First-principles data

Q: What does phonons alone in PBEsol, with the spins held in order, at 300 K give for Fe2RuSi (F-43m)?
A: The phonon-limited resistivity at 300 K is 34.43 μΩ cm and the phonon-limited mean free path of electrons at 300 K is 3.8 nm.

Q: What does phonons alone in PBEsol, with the spins held in order, at 300 K give for CoMnNiZr (F-43m)?
A: The phonon-limited resistivity at 300 K is 32.51 μΩ cm and the phonon-limited mean free path of electrons at 300 K is 2.6 nm.